a neutral Ti atom interacting with a neutral Pb atom in vacuum (lowest electronic state found, head-on collision, vs. center-of-mass energy) was studied in scalar-relativistic MP2 (remark: not checked against measurements), where its classical turning point at 300 eV equals 0.894 Å, its classical turning point at 1000 eV equals 0.652 Å and its classical turning point at 3000 eV equals 0.4639 Å.
Within r2SCAN on HSE06 geometries, a vacancy of Si in HfSiO4 (I41/amd) (charge 0, spin 1, about C1 symmetry, nucleus: Hf with 8 O at 1.97 to 2.36 Å, 4.19 Å from the atom with the most spin) (remark: a lower, rearranged state exists; the state is in doubt; the isotropic part lacks core polarization) is found to have an isotropic hyperfine coupling constant of ¹⁷⁷Hf of 7.74 MHz and a ¹⁷⁷Hf anisotropic hyperfine parameter b (A∥ = a + 2b) of 0.80 MHz.
Ir (Fm$\bar{3}$m) (under [110] uniaxial compressive stress) was studied in RPBE, where its true stress in compression at 0.8% strain equals 4.54 GPa, its true stress in compression at 2% strain equals 12.2 GPa, its true stress in compression at 4% strain equals 27.0 GPa, its true stress in compression at 6% strain equals 44.7 GPa, its true stress in compression at 8% strain equals 65.3 GPa and its true stress in compression at 10% strain equals 88.7 GPa.
a neutral H atom interacting with a neutral Rb atom in vacuum (energy: CM frame, scattering: classical, potential: repulsive part, state: lowest found) was studied in scalar-relativistic ωB97M-V (remark: not checked against measurements), where its diffusion cross section at 100 eV equals 1.08 Å², its diffusion cross section at 300 eV equals 0.457 Å², its diffusion cross section at 1000 eV equals 0.151 Å² and its diffusion cross section at 3000 eV equals 0.0479 Å².